Computed values

At the HSE level, the (1 0 1) TlAgS surface (Pnma, #62) (terminated by Ag over Tl₂S, from the bulk band edges) shows an IP of 4.52 eV.
According to HSE, the (1 0 1) CsYMo₂O₈ surface (P2/c, #13) (terminated by O over O and 2 O, from the bulk band edges) has an IP of 8.61 eV.
According to HSE, the (0 0 1) Bi₂MgO₄ surface (C2/m, #12) (terminated by O over Bi, from the bulk band edges) has an IP of 5.95 eV.
At the r²SCAN level, the (100) surface of Y2Ge2O7 (P43212) (ending in O (out of YGeO2) over half a plane of O, half a plane of O, YGeO (out of YGeO2) and Y, from the bulk band edges) shows an IP of 7.94 eV.
According to HSE, the (21-34) In₃GaO₆ surface (R-3, #148) (terminated by InO over InO₂, from the bulk band edges) has an IP of 7.15 eV.
At the HSE level, the (1 1 0) MgHgCd₂Se₄ surface (I-42m, #121) (terminated by Cd₂Se₂ over MgHgSe₂, from the bulk band edges) shows an IP of 6.32 eV.
At the HSE level, the (10-11) Sc₆MoO₁₂ surface (R-3, #148) (terminated by 2 O over Sc, from the bulk band edges) shows an IP of 7.91 eV.
According to r²SCAN, the (0 1 1) ZnH₂Se₂O₈ surface (P2₁/c, #14) (terminated by O (out of H₂O) over O, Se, 2 H (out of H₂O) and 2 O, from the bulk band edges) has an IP of 8.94 eV.
At the r²SCAN+U level, the (010) surface of MnFeSi2O6 (C2/c) (ending in half a plane of Fe over 2 O, from the bulk band edges) shows an IP of 5.87 eV.
At the HSE level, the (011) surface of Na2S2O6·2H2O (Pnma) (ending in H over O, from the bulk band edges) shows an IP of 8.06 eV.
At the HSE level, the (001) surface of Zr3TiO8 (I-42m) (ending in 2 O over 2 Zr, from the bulk band edges) shows an IP of 8.71 eV.
According to r²SCAN, the (1 0 0) orthorhombic Sb₂O₃ surface (Pccn, #56) (terminated by Sb over O, from the bulk band edges) has an IP of 5.27 eV.
According to r²SCAN, the (1 0 1) BaCe₂FeS₅ surface (I4/mcm, #140) (terminated by half a layer of S over S, Ce and S, from the bulk band edges) has an IP of 4.69 eV.
At the HSE level, the (1 0 1) Zn₂SnGeP₄ surface (I-4, #82) (terminated by P over Zn, P and Ge, from the bulk band edges) shows an IP of 5.40 eV.
According to HSE, the (01-111) LiNbO₂ surface (R3m, #160) (terminated by O over Li, from the bulk band edges) has an IP of 3.64 eV.
According to r²SCAN+rVV10, the (110) surface of Ag3Hg2In3Te8 (P-4) (ending in AgHg2InTe4 over Ag2In2Te4, from the bulk band edges) has an IP of 5.17 eV.